Calculated properties

We ran DFT-PBEsol on Al2AsBi (P3m1) and found that its density is 5.164 g/cm³, its mean distance to the nearest neighbour is 2.543 Å, its lattice constant a is 4.234 Å, its lattice constant c is 6.998 Å and its mean distance from the Bi site to its 4 nearest neighbours is 2.686 Å.

When indium silver oxide (InAgO) (Cmme) is calculated with DFT-PBE, the density is 6.429 g/cm³, the mean distance to the nearest neighbour is 2.168 Å, the lattice constant a is 6.447 Å, the lattice constant b is 8.482 Å and the mean distance from the Ag site to its 2 nearest neighbours is 2.097 Å.

We ran DFT-PBEsol on In2GaSb3 (I-4m2) and found that its density is 5.645 g/cm³, its mean distance to the nearest neighbour is 2.746 Å, its lattice constant a is 4.518 Å, its lattice constant c is 19.16 Å and its mean distance from the Sb site to its 4 nearest neighbours is 2.767 Å.

We ran DFT-PBEsol on Cd2SeTe (P4/mmm) and found that its density is 7.211 g/cm³, its mean distance to the nearest neighbour is 2.911 Å, its lattice constant a is 4.117 Å, its lattice constant c is 5.860 Å and its mean distance from the Cd site to its 6 nearest neighbours is 2.918 Å.

When scandium gallium aluminum antimonide (Sc2GaAl2Sb5) (Imm2) is calculated with DFT-PBEsol, the density is 4.381 g/cm³, the mean distance to the nearest neighbour is 2.694 Å, the lattice constant a is 4.380 Å, the lattice constant b is 23.04 Å, the lattice constant c is 6.177 Å and the mean distance from the Sb site to its 4 nearest neighbours is 2.733 Å.

We ran PBE+D3(BJ) on AlGa3N4 (Pmm2) and found that its density is 4.646 g/cm³, its mean distance to the nearest neighbour is 1.839 Å, its lattice constant a is 3.198 Å, its lattice constant b is 5.898 Å, its lattice constant c is 5.536 Å and its mean distance from the Ga site to its 3 nearest neighbours is 1.854 Å.

We ran DFT-PBE on sodium gold telluride (NaAuTe) (P4/nmm) and found that its density is 7.439 g/cm³, its mean distance to the nearest neighbour is 3.023 Å, its lattice constant a is 4.617 Å, its lattice constant c is 7.280 Å and its mean distance from the Au site to its 4 nearest neighbours is 2.926 Å.

We ran DFT-PBE on AlBAs2 (P3m1) and found that its density is 4.201 g/cm³, its mean distance to the nearest neighbour is 2.220 Å, its lattice constant a is 3.698 Å, its lattice constant c is 12.53 Å and its mean distance from the Al site to its 4 nearest neighbours is 2.393 Å.

We ran DFT-r2SCAN on palladium indium arsenide (Pd2InAs) (Pmn2_1) and found that its density is 9.361 g/cm³, its mean distance to the nearest neighbour is 2.591 Å, its lattice constant a is 3.603 Å, its lattice constant b is 6.262 Å, its lattice constant c is 6.330 Å and its mean distance from the As site to its 6 nearest neighbours is 2.583 Å.

When CuCrS2 (R-3m) is calculated with DFT-PBEsol, the density is 4.239 g/cm³, the mean distance to the nearest neighbour is 2.183 Å, the lattice constant a is 3.467 Å, the lattice constant c is 20.29 Å and the mean distance from the Cu site to its 2 nearest neighbours is 2.123 Å. Measurements on it find a = 3.482, c = 18.686 Å (rhombohedral).

We ran DFT-PBE on Mg2BePAs (P3m1) and found that its density is 3.017 g/cm³, its mean distance to the nearest neighbour is 2.501 Å, its lattice constant a is 3.980 Å, its lattice constant c is 6.562 Å and its mean distance from the Be site to its 4 nearest neighbours is 2.462 Å.

When PdCuSn2 intermetallic (P-3m1) is calculated with DFT-PBEsol, the density is 8.910 g/cm³, the mean distance to the nearest neighbour is 2.638 Å, the lattice constant a is 4.084 Å and the mean distance from the Pd site to its 8 nearest neighbours is 2.720 Å.